K$_2$MnSi$_3$O$_9$ (No. 146) by PBE+U => formation energy per atom -2.79 eV atom⁻¹
GaBAsBi (No. 160) by rev-vdW-DF2 => formation energy per atom 0.22 eV atom⁻¹
K$_2$LiAs (No. 194) by PBEsol => formation energy per atom -0.42 eV atom⁻¹
lutetium tantalate (No. 119) by RPBE (remark: doubtful: it includes the strain energy of another functional's geometry) => formation energy per atom -3.13 eV atom⁻¹
InBAsP (No. 31) by r²SCAN+D3(BJ) (remark: doubtful: it includes the strain energy of another functional's geometry) => formation energy per atom -0.09 eV atom⁻¹
Pb$_3$SiGe$_4$ (No. 215) by PBE => formation energy per atom 0.24 eV atom⁻¹
HfCoSi (No. 216) by PBEsol => formation energy per atom -0.63 eV atom⁻¹
Ga$_7$AlN$_2$Sb$_6$ (No. 160) by MACE-MPA-0 (machine-learned potential) => formation energy per atom 0.04 eV atom⁻¹